| Compound | Symmetry | Functional | Remark | Result |
|---|---|---|---|---|
| CaPb3 | Pm-3m | PBEsol | doubtful | D(E) averaged from about 0.4 eV below to about 0.4 eV above E_F 0.480 states/eV per atom |
| cubic MgPb3Se4 | Pm-3m | LDA | - | D(E) averaged from about 0.4 eV below to about 0.4 eV above E_F 0.048 states/eV per atom; G_VRH 32.67 GPa; VRH Young's modulus 82.92 GPa; frequency of the highest optical mode at Γ in the computed cell 115.0 1/cm; Poisson's ratio ν_H in the Hill approximation 0.269; longitudinal acoustic velocity (polycrystalline average) 3.667 km s⁻¹ |